DFT results

Crystal, Case, Functional, Remark, Shortest Co–Si bond length [Å], Distance from Co to its farthest bonded Si neighbor [Å], Co–Al bond length to the adsorbate [Å]
Si-terminated bare CoSi2(111) surface (outermost trilayer Si-Co-Si), "surface Co atom (bonded to 7 Si, and to Al of the adsorbate; 0.6 Å below the adsorbate-free surface's top heavy atom; one of 3 alike) beside reacted AlMe3 (split into CH3Al (on Co and Si) and 2 × CH3 (on Si)), θ = 0.91 nm⁻²", r2SCAN+rVV10, other products may be lower, 2.26, 2.36, 2.73